Simulation summary

Ba3P2O2Se6 [P-3m1, no. 164], under biaxial strain of -1.5% in the (0001) plane | DFT-r2SCAN | strain normal to the (0001) plane 0.751 %
Cs2PdBr3Cl [Amm2, no. 38] | AM05 | formation energy -1.47 eV per atom
Pd2PtSn [P4/mmm, no. 123], under biaxial strain of -1.5% in the (001) plane | HISS | calculated band gap 0.00 eV
Li2AuAs [Cmcm] | DFT-r2SCAN | formation energy -0.64 eV per atom
LuScIn2 [P4/mmm, no. 123] | DFT-r2SCAN | density of states within about 0.4 eV of the Fermi level 0.730 states/eV per atom | highest zone-centre vibration of the computed cell 212.4 cm⁻¹ | energy of mixing from ScIn and LuIn in the P4/mmm structure 6.355 meV/atom
Sb4S5 [P21, no. 4] | rVV10 | lowest optical phonon at the zone centre (negative if imaginary) 25.30 cm⁻¹
Hg5S2Se3 [R3m, no. 160] | DFT-PBEsol (remark: doubtful: two programs disagree under PBEsol) | mean lattice thermal conductivity at 300 K 0.847 W/(m K) | mean lattice thermal conductivity at 300 K with a single isotope of each element 0.850 W/(m K)
SrPtZn [P63/mmc, no. 194] | HSE12 (remark: doubtful) | density of states within about 0.2 eV of the Fermi level 0.323 states/eV per atom
CsRbCd2As2 [P4mm, no. 99] | DFT-r2SCAN | formation energy -0.54 eV per atom
Pt2IrCu3 [P4/mmm, no. 123] | HISS | calculated band gap 0.00 eV
NaAcPH [P4/nmm, no. 129] | r²SCAN+SOC (remark: doubtful: it includes the strain energy of another functional's geometry) | formation energy -0.95 eV per atom
ZnTiF6 [Fm-3m] | DFT-PBEsol | lowest optical phonon at the zone centre (negative if imaginary) -30.43 cm⁻¹
PbGe5 [Imm2, no. 44] | DFT-r2SCAN | lowest optical phonon at the zone centre (negative if imaginary) 47.70 cm⁻¹
Y2O2Te [I4/mmm], at 10 GPa | DFT-PBEsol | lattice constant a 3.792 Å | lattice constant c 11.76 Å | density 6.628 g/cm³ | mean distance to the nearest neighbour 2.399 Å | shortest distance from O to its first shell of neighbours 2.183 Å | longest distance from O to its first shell of neighbours 2.183 Å
Fe2NiRu5 [I4/mmm, no. 139] | RPA@PBEsol (remark: doubtful: it includes the strain energy of another functional's geometry) | formation energy 0.20 eV per atom
MgZn3SeTe3 [R3m, no. 160] | mBJ | mean electron effective mass 0.18 electron masses
galena (PbS) [Fm-3m], +3% shear strain between [110] and [001] | DFT (LDA) | lowest optical phonon at the zone centre (negative if imaginary) 68.51 cm⁻¹
orthorhombic Bi2SiO5 [Cmc21, no. 36], under biaxial strain of -1% in the (100) plane | HISS | calculated smallest direct gap 4.750 eV
HgNi [Pm-3m], -0.75% biaxial strain in the (001) plane | DFT-HSE06 | calculated band gap 0.00 eV
Sr3VBiO8 [R3m, no. 160] | HISS | calculated smallest direct gap 4.553 eV
Al5PBi2Sb2 [R3m, no. 160], under biaxial strain of -0.8% in the (0001) plane | DFT-PBEsol | energy relative to the unstrained cell 1.285 meV/atom | mean in-plane stress, positive in tension -0.919 GPa
chalcopyrite ZnSiAs2, under 0.5 GPa | DFT-r2SCAN | volume 21.3 Å³ per atom
ScTiMn4 [F-43m, no. 216] | DFT (LDA) | net magnetic moment 0.00 μB per atom
RbCdYBrCl5 [P1, no. 1] | DFT-r2SCAN | highest zone-centre vibration of the computed cell 258.7 cm⁻¹ | energy of mixing from RbCdYBr6 and RbCdYCl6 in the P312 structure -0.904 meV/atom